Simulation summary

r2SCAN+U run on infinite-layer BaCuO2 finished: maximum on-site magnetic moment = 0.52 μ_B, magnetization = 0.00 T, energy advantage of parallel spin alignment over the best alternative arrangement = -105 meV per magnetic atom